Crystal & Space group & Functional & Remark & Result \\
\hline
GeNb2O6 & R3 & r²SCAN & - & single-crystal elastic constant C15 1.4 GPa \\
La3Mg3Pt2Au intermetallic & P-62m & r²SCAN & - & single-crystal elastic constant C11 97.7 GPa; single-crystal elastic constant C12 50.3 GPa; single-crystal elastic constant C13 61.7 GPa; single-crystal elastic constant C33 110 GPa; single-crystal elastic constant C44 32.1 GPa \\
ruthenium zinc silicide (Ru6ZnSi5) & Immm & r²SCAN & - & single-crystal elastic constant C44 85.6 GPa; single-crystal elastic constant C55 168 GPa; single-crystal elastic constant C66 94.8 GPa \\
Mn3Fe2Sn(PO4)6 & P1 & r²SCAN+U & - & single-crystal elastic constant C24 -5.8 GPa; single-crystal elastic constant C25 9.9 GPa; single-crystal elastic constant C26 10.3 GPa; single-crystal elastic constant C34 -9.8 GPa; single-crystal elastic constant C35 15.6 GPa; single-crystal elastic constant C36 2.8 GPa \\
terbium nickel silicide (TbNi4Si) & Cmmm & r²SCAN & - & single-crystal elastic constant C11 258 GPa; single-crystal elastic constant C12 104 GPa; single-crystal elastic constant C13 115 GPa; single-crystal elastic constant C22 284 GPa; single-crystal elastic constant C23 119 GPa; single-crystal elastic constant C33 321 GPa \\
CaPd(CO3)2 & R-3 & r²SCAN & - & single-crystal elastic constant C11 186 GPa; single-crystal elastic constant C12 85.1 GPa; single-crystal elastic constant C13 74.1 GPa; single-crystal elastic constant C33 101 GPa; single-crystal elastic constant C44 42.0 GPa; single-crystal elastic constant C14 24.6 GPa \\
Ti6CN & C2/m & r²SCAN & elastically unstable & single-crystal elastic constant C44 34.7 GPa; single-crystal elastic constant C55 117 GPa; single-crystal elastic constant C66 62.1 GPa; single-crystal elastic constant C15 -13.7 GPa; single-crystal elastic constant C25 -24.2 GPa; single-crystal elastic constant C35 1.1 GPa \\
MnNi2Zn2 intermetallic & C2/m & r²SCAN & - & single-crystal elastic constant C44 80.6 GPa; single-crystal elastic constant C55 51.4 GPa; single-crystal elastic constant C66 102 GPa; single-crystal elastic constant C15 43.0 GPa; single-crystal elastic constant C25 -19.2 GPa; single-crystal elastic constant C35 -33.4 GPa \\